the gas-phase dissociative ionization e⁻ + ZrBr3 → ZrBr2⁺ + Br + 2 e⁻
functional: r²SCAN-D4//ωB97X-D3(BJ)
remark: not checked against measurements
Eth (thermochemical, 0 K): 11.72 eV

the gas-phase dissociative ionization e⁻ + InH2(NHtBu) → InH2 + NHtBu⁺ (rearranged) + 2 e⁻
functional: B2GP-PLYP-D3(BJ)//ωB97X-D3(BJ)
remark: not checked against measurements
Eth (thermochemical, 0 K): 8.01 eV

the gas-phase ion-pair formation e⁻ + CH3CF2 → CH3CF⁺ + F⁻ + e⁻, parent molecule: 1,1-difluoroethyl radical
functional: r²SCAN-D4//ωB97X-D3(BJ)
remark: not checked against measurements
Eth (thermochemical, 0 K): 10.29 eV

gas-phase ion-pair formation e⁻ + ZnEt(vinyl) → ZnEt⁺ + C2H3⁻ + e⁻
functional: PBE0-D3(BJ)//ωB97X-D3(BJ)
remark: not checked against measurements
Eth (thermochemical, 0 K): 9.72 eV

the gas-phase dissociative ionization e⁻ + CF4 → CF3 + F⁺ + 2 e⁻
functional: r²SCAN-D4//ωB97X-D3(BJ)
Eth (thermochemical, 0 K): 22.92 eV

the gas-phase ion-pair formation e⁻ + LaBr2(NH2) → LaBr(NH2)⁺ + Br⁻ + e⁻
functional: B2GP-PLYP-D3(BJ)//ωB97X-D3(BJ)
remark: not checked against measurements
Eth (thermochemical, 0 K): 6.91 eV

gas-phase dissociative electron attachment e⁻ + ZnCl(dmp) → ZnCl + dmp⁻, dmp: 3-dimethylaminopropyl
functional: B2GP-PLYP-D3(BJ)//ωB97X-D3(BJ)
remark: not checked against measurements
Eth (thermochemical, 0 K): 3.64 eV

the gas-phase dissociative ionization e⁻ + TeHMe → TeH + CH3⁺ + 2 e⁻
functional: CCSD(T)//ωB97X-D3(BJ)
remark: not checked against measurements
Eth (thermochemical, 0 K): 11.98 eV

the gas-phase dissociative ionization e⁻ + AlMe2F → AlMe2 + F⁺ + 2 e⁻
functional: B2GP-PLYP-D3(BJ)//ωB97X-D3(BJ)
remark: not checked against measurements
Eth (thermochemical, 0 K): 24.26 eV

gas-phase dissociative ionization e⁻ + PdCl2(PMe3) → PdCl2⁺ + PMe3 + 2 e⁻
functional: B2GP-PLYP-D3(BJ)//ωB97X-D3(BJ)
remark: not checked against measurements
Eth (thermochemical, 0 K): 14.13 eV

H⁻ formation from gaseous CuH2 by electron-induced ion-pair dissociation, leaving CuH⁺
functional: r²SCAN-D4//ωB97X-D3(BJ)
remark: not checked against measurements
Eth (thermochemical, 0 K): 10.38 eV

the gas-phase dissociative electron attachment e⁻ + BMe2(OCH2CF3) → BMe2⁻ + OCH2CF3
functional: r²SCAN-D4//ωB97X-D3(BJ)
remark: not checked against measurements
Eth (thermochemical, 0 K): 5.70 eV

dissociative ionization of gaseous AlH(OH2) to AlH⁺ + H2O + 2e⁻ by electron impact
functional: B2GP-PLYP-D3(BJ)//ωB97X-D3(BJ)
remark: not checked against measurements; a structure keeps a stray imaginary mode
Eth (thermochemical, 0 K): 8.46 eV

gas-phase dissociative ionization e⁻ + SiMeCl → SiMe + Cl⁺ + 2 e⁻
functional: PBE0-D3(BJ)//ωB97X-D3(BJ)
remark: not checked against measurements
Eth (thermochemical, 0 K): 17.46 eV

electron-attachment-induced cleavage of vapor-phase WOBr2 into neutral WBr2 and the atomic oxygen anion
functional: CCSD(T)//ωB97X-D3(BJ)
remark: not checked against measurements; some of this molecule's thresholds have a large triples correction; a ground state's spin is unsure
Eth (thermochemical, 0 K): 6.32 eV

gas-phase dissociative electron attachment e⁻ + CH2=CF → CF⁻ + CH2, parent molecule: 1-fluorovinyl radical
functional: r²SCAN-D4//ωB97X-D3(BJ)
remark: not checked against measurements
Eth (thermochemical, 0 K): 4.66 eV